Computed values

HSE run on (0001)-oriented Al3Co surface in P63/mmc, thickness t = 11.2 Å finished: density of states within about 0.2 eV of the Fermi energy = 0.496 states/eV per atom
HSE run on (100)-oriented Ca2CdAsBi surface in Cmc21, thickness t = 8.9 Å finished: calculated energy band gap = 0.59 eV
HLE17 run on Ag2NaPS4 in I-42m, arsenic atom occupying a phosphorus lattice site, substituted fraction x = 1/4 finished: calculated largest eigenvalue gap in the neighborhood of the Fermi level = 1.792 eV, calculated electronic gap between occupied and empty levels = 1.792 eV
HSE06+D3(BJ) run on Ga3In5Te4Se4 in Pm, sulfur atom occupying a tellurium lattice site (site 4 of 4), substituted fraction x = 1/8 finished: calculated electronic gap between occupied and empty levels = 1.010 eV
GGA-PBEsol run on IrV2Ti in F-43m, chromium atom occupying a vanadium lattice site (next to 4 Ti and 4 V), substituted fraction x = 1/16 finished: density of states within about 0.4 eV of the Fermi energy = 0.752 states/eV per atom
vdW-DF2 run on (001)-oriented SnTi2 surface in I4/mmm, thickness t = 13.5 Å finished: density of states within about 0.2 eV of the Fermi energy = 1.793 states/eV per atom
HSE06+D3 run on Si2Te2I in P-1, nanosheet, 4-layer finished: calculated energy band gap = 2.08 eV
GGA-PBEsol run on Ti3Al in P63/mmc, neutral Al-on-Ti antisite, 24-atom cell, Al-rich finished: formation energy E_f = -0.57 eV
DD-r2SCANH run on Al4CdMnO8 in F-43m finished: magnetic moment per atom = 0.36 μ_B/atom
r2SCAN+rVV10 run on Ti5Nb5Mo2 in C2/m finished: density of states within about 0.4 eV of the Fermi energy = 1.351 states/eV per atom
MS0 run on Ni2AgCuBa2F12 in C2 (remark: doubtful: the gap is so narrow that the bands may be crossed or inverted) finished: calculated energy band gap = 0.12 eV
r2SCAN+D3(BJ)-ATM run on (111)-oriented Sn2Sc6N surface in Fm-3m, thickness t = 20.5 Å finished: γ_surf = 1.35 J m⁻²
HSE run on Cd2HgTe3 in Imm2, (010) surface, 13.8 Å film finished: calculated smallest valence-to-conduction band gap at the same k-point = 1.492 eV
PBEsol+D3 run on Al2Ga2NP3 in P3m1 (remark: doubtful: the gap is so narrow that the bands may be crossed or inverted) finished: calculated smallest valence-to-conduction band gap at the same k-point = 0.124 eV
HSE run on W2RuCuAl4 in Pmm2, neutral Al vacancy (next to 6 Al, 2 Ru and 4 W), 32-atom cell, from the pure elements (remark: doubtful: it includes the strain energy of another functional's geometry) finished: formation energy E_f = 2.78 eV
HSE run on (010)-oriented Al2In2PSb3 surface in Cm, thickness t = 6.6 Å finished: electron affinity = 4.53 eV